compound & space group & system & method & remark & result \\
\hline
gaseous SiH3F & - & name: fluorosilane & binary-encounter-Bethe (BEB) theory on G0W0 levels//ωB97X-D3(BJ) & not checked against measurements & total electron-impact ionization cross section at 15 eV 0.308 Å²; total electron-impact ionization cross section at 20 eV 1.33 Å²; total electron-impact ionization cross section at 30 eV 3.09 Å²; total electron-impact ionization cross section at 50 eV 4.57 Å²; total electron-impact ionization cross section at 70 eV 4.98 Å²; total electron-impact ionization cross section at 100 eV 4.97 Å² \\
H-terminated Si(100)-(2×1) with one H per dimer atom & - & reaction Si-H* + GaEt3 → Si-Et* + GaHEt2 (ligand's swap with surface hydrogen), 1.18 nm² cell & rev-vdW-DF2//r2SCAN+rVV10 & not checked against measurements & activation barrier (from the adsorbed state) 1.07 eV; transition-state energy (relative to the separated reactants) 0.43 eV; reverse barrier (from the adsorbed products) 1.07 eV; overall barrier (largest rise from any state to a later one, desorption included) 1.07 eV \\
Bi_1 on Re(0001) & - & - & transition-state theory on RPBE with r2SCAN+rVV10's prefactor & the same calculation in r2SCAN+rVV10 missed its lab check on barriers; only a scale, as the barrier is under 3 kT & rate per path of hopping in the easiest direction (250 °C) 9.3e+10 s⁻¹; rate per path of hopping in the easiest direction (400 °C) 1.6e+11 s⁻¹ \\
amorphous Ga-Zn oxide (Ga:Zn = 5:1) & - & O atom (neighbours Ga at 1.86 Å (which has 5 O), Ga at 1.87 Å (3 O), Ga at 1.87 Å (4 O); 2.99 Å from the defect) at an O vacancy with one H 2.3 Å away (charge 0; as H on metal; the missing O was bonded to 3 Ga; the metals nearest to the vacant site are Ga at 1.8 Å, Ga at 2.0 Å, Ga at 2.2 Å, Ga at 3.1 Å and Zn at 3.4 Å) & r2SCAN & not checked against measurements; a learned potential made the glass; this form is never the stable one in HSE06 & isotropic ¹⁷O hyperfine coupling -51.1 MHz; principal ¹⁷O hyperfine value (smallest in size) -43.5 MHz; principal ¹⁷O hyperfine value (middle in size) -43.8 MHz; principal ¹⁷O hyperfine value (largest in size) -66.1 MHz \\
a-SiO2 with 4.1 F/nm² & - & etch step (*O)2SiF2 + Cl(g) → (*O)SiClF2 + *O• (Cl• breaking the Si-O back bond, from the Si side), at a site where one Si atom starts bonded to F at 1.56, F at 1.58, O at 1.60, O at 1.61 Å, 1.45 nm² cell & RPBE//r2SCAN+rVV10 & not checked against measurements; one patch of a glass that a learned potential made; one site of one small amorphous model; the surface is metastable, as it has a lower form; without the halogen atom's spin-orbit coupling & adsorption energy before reaction (negative if bound) 0.09 eV; reaction energy (from the separated reactants to the product) 1.07 eV; reaction energy (from the separated reactants to the product, at the best site found) 0.91 eV \\
amorphous oxide with a metal composition of In:Ga:Zn = 2:3:1 & - & O atom (bonded to 2 Ga and 1 Zn; 2.81 Å from the defect) at an O vacancy holding two H (charge 0; as two H on metals; the missing O was bonded to 1 In and 2 Ga; nearest metals Ga at 2.0 Å, In at 2.1 Å, Ga at 2.5 Å, In at 3.0 Å and Ga at 3.4 Å) & r2SCAN & such values missed their lab check; a learned potential made the glass & quadrupole coupling C_Q of ¹⁷O 5.82 MHz; field-gradient asymmetry η 0.31 \\
β-silicon nitride & - & interstitial Ir atom, charge +2, spin 1/2, about Ci symmetry, nucleus: N with 3 Si at 1.75 to 1.76 Å and 1 Ir at 2.53 Å, 2.53 Å from the atom with the most spin, mean of 2 alike & HSE06 & - & principal ¹⁴N hyperfine value (smallest in size) 13.6 MHz; principal ¹⁴N hyperfine value (middle in size) 13.7 MHz; principal ¹⁴N hyperfine value (largest in size) 33.0 MHz; core-polarization part of the isotropic ¹⁴N hyperfine coupling -6.13 MHz \\
monolayer ZrS2 on a polar monolayer of α-In2Se3-type Al2Se3 & - & 1×1 on 1×1 cells, the polar layer strained to fit, as the polar layer's dipole switches from away from ZrS2 to toward it & rev-vdW-DF2 & not checked against measurements; rough, as the gap is nearly or fully closed & change in the electrostatic potential step (vacuum above minus below) 2.758 V; change in the valence band offset (ZrS2's edge minus the polar layer's) -0.968 eV; change in the conduction band offset (ZrS2's edge minus the polar layer's) -1.024 eV; change in the mean electrostatic potential at ZrS2's atoms relative to the polar layer's 0.997 V \\
transition state of the gas-phase oxidative addition Ru(cod)(CO)2 + CH3OH → RuH(CH3O)(cod)(CO)2 & - & singlet path; cod: 1,5-cyclooctadiene & ωB97X-D3(BJ) & - & magnitude of the imaginary frequency 1359 cm-1; total Hirshfeld charge on the first reactant's atoms 0.18 e \\
AlHCl adsorbed on Al-terminated NiAl(100) & - & - & optB88-vdW//rev-vdW-DF2 & the same calculation in rev-vdW-DF2 missed its lab check & formation energy (against Al(s) and HCl(g)) -2.65 eV \\
gaseous IrO(hfac)(CO) & - & hfac: hexafluoroacetylacetonate & ωB97X-D3(BJ) & - & dipole moment 1.92 D \\
aluminum & Fm-3m, No. 225 & Mo_Al-H_i pair, 108-site supercell & RPBE on rescaled r2SCAN geometries & not checked against measurements; only an order of magnitude, with no vibrational entropy & log10 of the equilibrium pairing constant (the pairs' concentration over the product of the lone atoms', all per host atom, in dilute solution at 100 °C) 3.3 \\
aqueous cleavage of the Si-O bond of the silicon oxynitride cluster model Si(NH2)3-OSiH3 by HF2⁻ with NH4⁺ & - & 3 further explicit waters, etchant at 1 mol/L, its parts already together, associative path & r2SCAN-D4/SMD//B3LYP-D4 & this method missed its lab check & Gibbs energy of the reactant complex relative to the separated reactants (25 °C) 10.4 kJ/mol; Gibbs energy of the first transition state relative to the separated reactants (Si-F forms, 25 °C) 14.8 kJ/mol; Gibbs energy of the first intermediate relative to the separated reactants (adduct, 25 °C) -42.5 kJ/mol; Gibbs energy of the second transition state relative to the separated reactants (H transfer, 25 °C) -35.0 kJ/mol; Gibbs energy of the second intermediate relative to the separated reactants (adduct, 25 °C) -32.3 kJ/mol; Gibbs energy of the third transition state relative to the separated reactants (Si-O forms and H transfer, 25 °C) 2.8 kJ/mol \\
InGaZnO4 (R3m) with Ge on 25% of the Zn sites (3.1×10²¹ cm⁻³) & - & crystal with Ga and Zn in separate layers, periodic array of neutral dopants, at the undoped r2SCAN lattice, site symmetry m, no spin-orbit coupling & r2SCAN & not checked against measurements; the host is distorted throughout the cell; the valence band edge is ill-defined & theoretical mean energy of the impurity band in the gap (above the valence band edge) 1.50 eV; theoretical bottom of the impurity band in the gap (above the valence band edge) 0.76 eV; theoretical top of the impurity band in the gap (above the valence band edge) 1.70 eV; filling of the impurity band in the gap 100 %; share on Ge of the impurity band in the gap 31 %; share on Ge's neighbors of the impurity band in the gap 50 % \\
Al(N(CH3)3)* → Al* + N(CH3)3* on the Pt(111) surface & - & - & RPBE//rev-vdW-DF2 & this method puts whole depositions too far uphill & reaction energy (each species adsorbed separately) 1.21 eV \\
amorphous HfO2 sandwiched between W(110) electrodes with 6.2 additional O atoms/nm² & - & interstitial H (1.2 Å outside the electrode's outer plane; nearest its centre are H at 0.0 Å, W at 1.9 Å and W at 1.9 Å) in a stack & PBEsol on r2SCAN geometries & atoms' shifts narrowly missed their lab check; one small model of the interface; the stack has a lower, rebuilt form & initial-state O 1s binding-energy shift caused by the defect (one atom 2.9 Å from the defect's centre, the higher in value of 2 sorts there) -0.05 eV; initial-state O 1s binding-energy shift caused by the defect (one atom 3.0 Å from the defect's centre) -0.03 eV; initial-state W 4f binding-energy shift caused by the defect (one atom 3.2 Å from the defect's centre) -0.23 eV; initial-state O 1s binding-energy shift caused by the defect (one atom 3.3 Å from the defect's centre) -0.16 eV; initial-state O 1s binding-energy shift caused by the defect (one atom 3.4 Å from the defect's centre) 0.10 eV; initial-state Hf 4f binding-energy shift caused by the defect (one atom 3.4 Å from the defect's centre) -0.21 eV \\
pristine Co(0001) surface & - & reaction GaMe3 → GaMe2* + Me* (dissociative adsorption), 0.84 nm² cell & r2SCAN+rVV10 & - & zero-point correction to the adsorption energy before reaction -0.02 eV; zero-point correction to the reaction energy (from the separated reactants to the product) -0.02 eV \\
Fe_Ga point defect close to the interface of amorphous Al2O3 on amorphous InGa3Zn2O8 & - & 0.4 Å into the amorphous InGa3Zn2O8 from interface 1, at a site bonded to 4 O & HISS & one site in one model; shallow levels aren't counted; includes a wider rearrangement of the stack & stable charge with the Fermi level at the VBM of amorphous InGa3Zn2O8 3 e; stable charge with the Fermi level at the CBM of amorphous InGa3Zn2O8 -1 e \\
added Ir atom in a-SrTiO3 & - & charge 0, mean over cells' lowest sites & r2SCAN & a learned potential made the glass & Bader charge of Ir -0.08 e; net spin moment 1 μB \\
c-boron nitride & - & complex formed by a Be substitutional on B and a N vacancy, charge -1, spin 1/2, about Cs symmetry & r2SCAN on HSE06 geometries & - & net spin on all the B atoms 0.83 electrons; net spin on all the Be atoms 0.03 electrons; net spin on all the N atoms 0.14 electrons \\
reaction Ru(EtCp)(dmpd)* + O* → Ru(EtCp)* + CH3C(CH2)CHC(CH3)CH2O* on Ru(0001) precovered with 5.0 O per nm² & - & 1.59 nm² cell, dmpd: 2,4-dimethylpentadienyl & optB88-vdW//rev-vdW-DF2 & the same calculation in rev-vdW-DF2 missed its lab check on clean surfaces' barriers; the path may rise further; only an estimate, as no saddle converged & activation barrier from the separately adsorbed reactants 2.69 eV \\
hydroxylated m-HfO2(001) slab with 7.6 bridge-bonded OH per nm² of surface & - & C atom (bonded to 3 H and O) of intact adsorbed MeOH, coverage 0.95 per nm² & r2SCAN on r2SCAN+rVV10 geometries & - & Bader charge of C (ground state) 0.44 e; Bader charge of C (with the core hole, counting its charge) -0.60 e; adsorbate's gain of Bader electrons with the core hole (which overstates the charge transfer) 0.12 \\
amorphous oxide with a metal composition of In:Ga:Zn = 5:1:6 & - & H atom (of a hydroxyl; nearest O at 0.975 and 1.91 Å; its O has In at 2.09 Å (which has 6 O), Zn at 2.12 Å (4 O), In at 2.34 Å (5 O)) at interstitial H (charge -1; as a hydroxyl; nearest metals Zn at 2.4 Å, In at 2.4 Å, Zn at 2.4 Å, In at 2.5 Å and Zn at 2.9 Å) & LAK on r2SCAN geometries & such values missed their lab check, which had only other elements; a learned potential made the glass; the structure isn't a minimum in HSE06; it may ionize in a larger cell; metals trap two of the electrons, and in HSE06 such forms are almost never as stable as charge +1 & quadrupole coupling C_Q of ²H 0.265 MHz; field-gradient asymmetry η 0.01 \\
corundum-type gallia & - & S substitutional on O, neutral, 1e20 defects/cm³ & r2SCAN + T-matrix and Boltzmann transport & this method missed its lab check & mean phonon-defect scattering rate (1.5 THz) 1.1 ns⁻¹; mean phonon-defect scattering rate (2 THz) 4.3 ns⁻¹; mean phonon-defect scattering rate (3 THz) 80 ns⁻¹; mean phonon-defect scattering rate (4 THz) 89 ns⁻¹; mean phonon-defect scattering rate (6 THz) 78 ns⁻¹; mean phonon-defect scattering rate (8 THz) 120 ns⁻¹ \\
the first transition state in the aqueous cleavage of the Ta-O bond of TaO(OH)2-OTaO(OH)2 (a cluster model of Ta2O5) by HF2⁻ & - & 6 further explicit waters, etchant at 1 mol/L, a path on which the metal first binds the new group; at this point: Ta-F forms & B3LYP-D4/C-PCM & - & Ta-O distance (bond to the leaving group) 1.957 Å; magnitude of the imaginary frequency 102 cm-1; Ta-F distance (forming bond) 3.025 Å; angle between the forming bond and the bond to the leaving group 76 degrees \\
gaseous BCpCl2 & - & name: dichloro(cyclopentadienyl)borane & G0W0@ωB97X-D3(BJ)//ωB97X-D3(BJ) & - & binding energy of occupied level 1 (counted from the highest, with levels of like energy grouped) 8.8 eV; binding energy of occupied level 2 (counted from the highest, with levels of like energy grouped) 10.7 eV; binding energy of occupied level 3 (counted from the highest, with levels of like energy grouped) 11.6 eV; binding energy of occupied level 4 (counted from the highest, with levels of like energy grouped) 12.0 eV; binding energy of occupied level 5 (counted from the highest, with levels of like energy grouped) 12.7 eV; binding energy of occupied level 6 (counted from the highest, with levels of like energy grouped) 13.2 eV \\
the third transition state in the aqueous cleavage of the Si-N bond of SiF3-N(SiH3)2 (a cluster model of silicon nitride) by HF2⁻ & - & 1 further explicit water, etchant at 1 mol/L, associative path; at this point: Si-N breaks & B3LYP-D4/C-PCM & - & Si-N distance (bond to the leaving group) 2.827 Å; magnitude of the imaginary frequency 43 cm-1 \\
monoclinic ZrO2(010) between TiN(001) electrodes & - & N atom (bonded to 5 Ti at 2.05 to 2.15 Å and 1 Al at 2.32 Å; bonded to the added Al; in the electrode's outer plane) at Al on Zr's site (2.4 Å into the monoclinic ZrO2(010) from the electrode's outer plane) in a stack & r2SCAN ΔSCF & atoms' shifts narrowly missed their lab check; one small model of the interface; the stack has a lower, rebuilt form; includes a wider rearrangement of the stack; the stack's own moments are left out & core-level N 1s binding-energy shift (relative to the same atom without the defect) -0.20 eV \\
alpha-aluminium oxide & - & complex formed by a Zn substitutional on Al and an interstitial H atom, net spin 2 μB at charge +2 and 1 μB at charge +1 & DD-r2SCAN & it has rearranged away from the named sites; one vibration describes it poorly; the carrier changes its orbital on the way; from an extrapolated curve; such barriers missed their lab check, and real ones can be far lower & classical capture barrier from the configuration-coordinate curves (hole capture at charge +1) 0.02 eV \\
CuInP2S6-type CuSbP2S6 monolayer & - & in a form with no polar shift, on its own relaxed lattice & r2SCAN+rVV10 & not checked against measurements & energy relative to the polar form 241.58 meV per 10-atom cell \\
Ni3Al & Pm-3m & L12 structure, in tension along [100], other stresses relaxed & PBEsol & - & volume change (at 1% tensile strain) 0.3 %; volume change (at 2.5% tensile strain) 0.7 %; volume change (at 5% tensile strain) 1.5 %; volume change (at 7.5% tensile strain) 2.4 %; volume change (at 10% tensile strain) 3.5 % \\
magnesia & Fm-3m, No. 225 & O knock-on, bonded to 6 Mg, 184-atom cell at 0 K, kicked along [0.63 1 -0.58], 40° from pointing at a bonded neighbour, on a line that passes 0.9 Å from the Mg atom 3.5 Å ahead, one trajectory after a recoil of 81 eV & HSE06 on r2SCAN geometries & not checked against measurements & energy stored in the relaxed damage 9.72 eV \\